DFT results

| formula | system | functional | remark | Ea from the adsorbed state [eV] |
|---|---|---|---|---|
| Cu2O(100) model of the Cu native oxide, with 5.6 bridging OH sites per nm² | reaction O-H* + Hf(OtBu)4 → O-Hf(OtBu)3* + tBuOH (Hf(OtBu)4 = tetrakis(tert-butoxo)hafnium), 1.43 nm² periodic slab model | HSE06-D3(BJ)//r2SCAN+rVV10 | r2SCAN+rVV10 missed its lab check on barriers; crowded by its periodic images; includes a rearrangement of the surface | 0.35 |